NbSb₃(PO₄)₆ (No. 146) was studied in r²SCAN, where its longitudinal piezoelectric e constant maximised over direction equals 0.37 C/m², its longitudinal piezoelectric d constant maximised over direction equals 9.8 pC/N, its highest piezoelectric d constant for shear deformation equals 19.5 pC/N, its absolute value of the hydrostatic piezoelectric modulus dh equals 1.2 pC/N, its maximum longitudinal g coefficient equals 96.5 mV m/N and its largest effective transverse piezoelectric coefficient of a clamped film equals 0.61 C/m².
Ga₂GeO₄ (No. 40) was studied in r²SCAN, where its longitudinal piezoelectric e constant maximised over direction equals 0.75 C/m², its longitudinal piezoelectric d constant maximised over direction equals 19.5 pC/N, its highest piezoelectric d constant for shear deformation equals 40.4 pC/N, its absolute value of the hydrostatic piezoelectric modulus dh equals 12.3 pC/N, its maximum longitudinal g coefficient equals 251 mV m/N and its highest electromechanical coupling constant K² (thickness mode) equals 11.1 %.
C₂H₄AgN₅O₅ (No. 9) was studied in r²SCAN+rVV10 and r²SCAN, where its longitudinal piezoelectric e constant maximised over direction equals 0.37 C/m², its maximum longitudinal g coefficient equals 230 mV m/N, its largest effective transverse piezoelectric coefficient of a clamped film equals 0.24 C/m² and its (e31,f²/ε)_max equals 1.2 GPa.
Within r²SCAN, Lu₃Y₅O₁₂ (No. 1) is found to have a longitudinal piezoelectric e constant maximised over direction of 0.06 C/m², a longitudinal piezoelectric d constant maximised over direction of 0.3 pC/N, a highest piezoelectric d constant for shear deformation of 0.4 pC/N, an absolute value of the hydrostatic piezoelectric modulus dh of 0.2 pC/N, a maximum longitudinal g coefficient of 2.4 mV m/N and a highest electromechanical coupling constant K² (thickness mode) of 0.0 %.
MgZn₂IrO₆ (No. 146) was studied in r²SCAN and HSE06, where its longitudinal piezoelectric e constant maximised over direction equals 0.86 C/m², its longitudinal piezoelectric d constant maximised over direction equals 5.8 pC/N, its highest piezoelectric d constant for shear deformation equals 10.8 pC/N, its absolute value of the hydrostatic piezoelectric modulus dh equals 0.5 pC/N, its maximum longitudinal g coefficient equals 30.7 mV m/N and its highest electromechanical coupling constant K² (thickness mode) equals 1.4 %.
Within r²SCAN+rVV10 and r²SCAN, AgAlSiSe₄ (No. 82) is found to have a longitudinal piezoelectric e constant maximised over direction of 0.20 C/m², a longitudinal piezoelectric d constant maximised over direction of 4.4 pC/N, a highest piezoelectric d constant for shear deformation of 8.5 pC/N, an absolute value of the hydrostatic piezoelectric modulus dh of 0.0 pC/N, a maximum longitudinal g coefficient of 59.4 mV m/N and a highest electromechanical coupling constant K² (thickness mode) of 0.8 %.
Mg₂CdO₃ (No. 9) was studied in r²SCAN, where its longitudinal piezoelectric e constant maximised over direction equals 0.93 C/m², its longitudinal piezoelectric d constant maximised over direction equals 7.4 pC/N, its highest piezoelectric d constant for shear deformation equals 13.2 pC/N, its absolute value of the hydrostatic piezoelectric modulus dh equals 0.5 pC/N, its maximum longitudinal g coefficient equals 103 mV m/N and its highest electromechanical coupling constant K² (thickness mode) equals 6.6 %.
Within r²SCAN, MgZn3O4 (Cm) is found to have a longitudinal piezoelectric e constant maximised over direction of 1.36 C/m², a longitudinal piezoelectric d constant maximised over direction of 13.4 pC/N, a highest piezoelectric d constant for shear deformation of 17.8 pC/N, an absolute value of the hydrostatic piezoelectric modulus dh of 0.8 pC/N, a maximum longitudinal g coefficient of 131 mV m/N and a highest electromechanical coupling constant K² (thickness mode) of 10.7 %.